Calculated properties

According to HSE06, BNH2 [Cmc21] has a calculated least direct gap of 6.81 eV.
At the HSE06 level, K2(ClF4)(HF2) [P4/mbm] shows a volume of 16 Å³ per atom.
At the r2SCAN level, Ba4Sb2O [P4/nmm] shows a density of 5.24 g/cm³ and a cohesive energy of 4.08 eV/atom.
According to r2SCAN+rVV10, RbSnBr3 [Pmc21] has a hole mass in the heaviest direction of 0.51 mₑ, a holes' distance to the next band at their edge of 1.19 eV, an electrons' least distance to the next band, among the states near their edge of 0.29 eV and a holes' least distance to the next band, among the states near their edge of 1.03 eV.
According to r2SCAN, MgIr4Al3 [P4/mmm] has a resistivity at 300 K of 2 μΩ cm.
At the optB88-vdW level, TlNbTe2 [P-6m2] shows a volume of 31 Å³ per atom.
At the r2SCAN+rVV10 level, RaAc2Te3S3 [Pmmn] shows a least plasma energy over polarisations of 0.11 eV, a share of sunlight that a flat surface absorbs of 43 %, a plasmonic quality −ε1/ε2 at 1064 nm of 6.60, a reflectance at 1064 nm of 70 %, a transmittance of daylight through a film 10 nm thick of 89 % and a contrast of the reflectance between polarisations at 1064 nm of 75 points.
According to r2SCAN, HgGaF4 [P2/m] has an electronic permittivity of 2.67, a lowest optical vibration at Γ of -73 cm⁻¹ and a highest vibration at Γ, with the longitudinal shift of 635 cm⁻¹.